Simulation summary

| crystal | symmetry | system | theory | remark | result |
|---|---|---|---|---|---|
| Zr4CN | I41md, No. 109 | - | phonons alone in r2SCAN, at 300 K | - | r2SCAN electron mean free path at 300 K, including any spin-orbit correction 4.2 nm; resistivity due to phonon scattering at 300 K, calculated with the r2SCAN functional and any correction for spin-orbit interaction 42.61 μΩ cm |
| Sc2TiO5 | Cmc21, No. 36 | - | HSE06 | - | lattice thermal conductivity along the most conductive direction at 300 K from the Boltzmann transport equation with HSE06 9.94 W/m-K; increase in lattice thermal conductivity on isotopic purification at 300 K (HSE06) 0.13 % |
| BaV3O8 | P21/m | (10-1) surface | r2SCAN | - | IP 5.79 eV |
| Y4NiMnCr2O12 | P-1, No. 2 | - | HSE06 | - | theoretical VBM–CBM gap 2.64 eV |
| (110) NaAlTe2 surface | I4/mcm, No. 140 | - | r2SCAN | - | surface energy 0.14 J/m^2 |
| Ga2AlSb3 | I-4m2, No. 119 | - | r2SCAN+rVV10 | - | compression modulus 56 GPa |
| In2VO5 | Pna21, No. 33 | - | HSE06 | - | HSE06 BTE mean free path Λ50 at 50% thermal conductivity accumulation at 300 K 43.1 nm; relative weight of the four-phonon channel in the scattering of phonons that carry heat, from HSE06-based Boltzmann transport at 300 K 3.9 %; ratio of polycrystalline to single-crystal lattice thermal conductivity for 50 nm grains at 300 K in HSE06 58.9 % |
| La3SbSe2 | Immm, No. 71 | wavelength: 633, thickness: 10 | PBEsol | - | minimum principal-axis plasma energy ħω_p,min 4.00 eV; middle principal plasma frequency normalised by the highest 0.98; transparency bandwidth above the lowest plasmon energy 0.00 eV; reflectance at 633 nm 27 %; localized surface plasmon resonance quality factor −ε1/ε2 at 633 nm 0.00; CIELAB lightness 61 |
| AgZn2InSe4 | I-42m, No. 121 | - | HSE06 | - | frequency of the highest optical mode at Γ calculated with the HSE06 hybrid functional, neglecting LO–TO splitting 221 cm-1; Raman scattering efficiency of the strongest peak in the 150–450 cm⁻¹ range (HSE06) 782.1 10⁻⁹ per cm and steradian; HSE06-calculated total Raman efficiency S_tot in the 150–450 cm⁻¹ window without LO lines 1801.7 10⁻⁹ per cm and steradian; HSE06 peak area of the strongest Raman mode in the 150–450 cm⁻¹ region, normalized to the area of the entire spectrum 34 % |
| (11-20) Ba3P2S8 surface | P-3m1, No. 164 | - | r2SCAN | - | surface energy 0.29 J/m^2 |
| (103) SrIr2GaSi surface | P4/nmm, No. 129 | - | r2SCAN | - | electron work function 3.78 eV |
| K2NaVOF5 | I4mm, No. 107 | - | r2SCAN+U | - | mean atomic volume 14.1 Å³ per atom |
| ordered AgGa0.5Al0.5O2 | C2/m, No. 12 | - | r2SCAN | - | compression modulus 167 GPa |
| RhBe | Pm-3m | (310) surface | PBEsol | - | surface energy 2.75 J/m^2 |
| Zn2SiO5 | Imm2, No. 44 | - | HSE06 | - | theoretical smallest valence-to-conduction band separation at the same k-point 4.45 eV |
| (121) In4Te surface | I4/m, No. 87 | - | r2SCAN+rVV10 | perhaps lowered by a distortion | surface energy 0.39 J/m^2 |